DFT results

Compound & Space group & Case & Functional & Remark & Result \\
\hline
orthorhombic Al3GaSb2As2 & Amm2, #38 & - & DFT (r2SCAN) & doubtful & electron effective mass 0.17 m_0 \\
tetragonal Ca-La-Pt compound CaLa2Pt2 & P4/mbm, #127 & (100) surface, 7.9 Å thin film & DFT (PBEsol) & - & density of states within about 0.2 eV of the Fermi energy 1.098 states/eV per atom \\